Simulation summary

amorphous Hf33.33O66.67, point defect Au(Hf), mean over sites, Fermi level at the valence band's top, against fcc Au and hcp Hf | r2SCAN (remark: the same calculation in HSE06 failed its lab check; a learned potential made the glass) | formation energy of the defect with charge 0 12.29 eV | formation energy of the defect with charge -1 12.61 eV | formation energy of the defect with charge -2 14.81 eV | formation energy of the defect with charge -3 16.70 eV